Simulation summary

amorphous TiO₂ surface with an OH density of 4.1 nm⁻², H2O adsorbed on a full inhibitor layer of bis(dimethylamino)dimethylsilane (bound by SiMe2(NMe2)2 + H* → SiC4H12N* + C2H7N; 2.0 per nm²), slab cell with a surface area of 1.46 nm² / transition-state theory on r²SCAN+rVV10 (remark: this method missed its lab check on layers' densities and losses; one patch of a glass that a learned potential made) / Arrhenius activation energy of molecular desorption (250 °C): 0.70 eV / log10 of the prefactor of molecular desorption in s⁻¹ (250 °C): 16.7 / log10 of the rate constant of molecular desorption in s⁻¹ (150 °C): 8.4 / log10 of the rate constant of molecular desorption in s⁻¹ (250 °C): 10.0 / log10 of the rate constant of molecular desorption in s⁻¹ (350 °C): 11.1 / log10 of the rate constant of molecular desorption in s⁻¹ (450 °C): 11.9